First-principles data

Crystal  Space group  Case  Functional  Remark  Result  observed
gahnite (zinc aluminate)  -  under biaxial strain of -2% in the (110) plane  DFT (r2SCAN)  -  lowest zone-center optical phonon frequency (negative if imaginary) 195.0 cm^-1; relative permittivity εr (electronic contribution, averaged over directions) 3.204; zero-frequency electronic refractive index (directional average) 1.790  unstrained ZnAl2O4 (gahnite (spinel), Fd-3m): refractive index = 1.805 (at 589 nm, natural mineral)
L12-ordered CoPt3  -  under biaxial strain of +3% in the (001) plane  MEAM (force field)  -  total energy per atom referenced to zero strain 16.69 meV per atom; avg. in-plane stress (+ = tension) 6.449 GPa  -
Pb2Sn2S3Se  R-3m  ε = -4.5% along [0001], all other strain components zero  DFT (r2SCAN)  without LO-TO splitting  top zone-centre optical mode 242 cm^-1  -
CuAlCl4  I-4  -  DFT (LDA)  -  lowest zone-center optical phonon frequency (negative if imaginary) 70.50 cm^-1  -
Ge2Si2C  R3m  under biaxial strain of -1.2% in the (0001) plane  GFN1-xTB (tight binding)  -  electronic density of states near the Fermi level (within about 0.2 eV) 0.096 states/eV per atom; total energy per atom referenced to zero strain 3.115 meV per atom; avg. in-plane stress (+ = tension) -2.227 GPa  -
YCo2Ni2Sn  Cmmm  -  DFT (LDA)  -  computed bandgap energy 0.00 eV  -
Y2CuZn  P4/mmm  -  DFT (r2SCAN)  without LO-TO splitting  top zone-centre optical mode 155 cm^-1  -
BaPdO3  P63mc  -  PBEsol+U  -  conduction-band effective mass 1.50 m_e  -
magnesium metavanadate  C2/m  -  hybrid DFT (HSE06)  -  computed bandgap energy 4.26 eV  -
K4Na2Li2TeSe3  Fmm2  -  optB88-vdW  -  computed bandgap energy 2.27 eV  -
Cd2HgO3  R-3m  -  hybrid DFT (HSE06)  -  formation energy per atom -0.80 eV per atom  -
Fe3ZnC  Pm-3m  -  r2SCAN+rVV10  -  V/N 11.0 Å^3/atom  -
TaNb2Ge6  C222  -  DFT (LDA)  doubtful: it includes the strain energy of another functional's geometry  formation energy per atom -0.40 eV per atom  -
Al5As2Sb3  I-4m2  under biaxial strain of +2% in the (001) plane  PET-OMAD-S+D3(BJ) (machine-learned potential)  -  V/N 26.1 Å^3/atom  -
CuAu-I ordered InGaAs2  P-4m2  +1% uniaxial strain along [001]  hybrid DFT (HSE06)  -  computed bandgap energy 0.62 eV  Ga0.5In0.5As (alloy): band gap = 0.8 eV (polycrystal, 100 K, direct, n = 5e16 to 2.5e18 cm-3, photoconductivity)
sodium bismuth disulfide  R3m  -  DFT-PBEsol  -  static k value 35.1  -
Zr2HgN  Cmcm  -  PET-OMat-S (machine-learned potential)  without LO-TO splitting  top zone-centre optical mode 517 cm^-1  -
Sr2SSe  P4/mmm  under biaxial strain of -0.75% in the (110) plane  optB86b-vdW  -  V/N 28.4 Å^3/atom  -
Ga3Al4Sb7  R3m  -  PET-MAD-S 1.6+D3(BJ) (machine-learned potential)  without LO-TO splitting  top zone-centre optical mode 327 cm^-1  -
CaScCu2Ga2  P-3m1  -  SevenNet-0 (machine-learned potential)  -  V/N 18.9 Å^3/atom  -
ZrRuGa  Imma  -  DFT-PBEsol  -  computed bandgap energy 0.00 eV  -
Li2CaMgBrCl5  P1  -  DFT (r2SCAN)  doubtful  conduction-band effective mass 1.24 m_e  -
Cd6ZnTe7  R3m  -  BEEF-vdW  -  conduction-band effective mass 0.07 m_e  -
FrK2F3  P-3m1  uniaxial [0001] strain of +2.4%  PET-MAD-S 1.6 (machine-learned potential)  -  lowest zone-center optical phonon frequency (negative if imaginary) 39.23 cm^-1  -